Calculated properties

Compound & Space group & Method & Cell volume per atom [A^3/atom] \\
\hline
SnZrSr2O6 & P4/mmm & MACE-MPA-0 (machine-learned potential) & 14.3 \\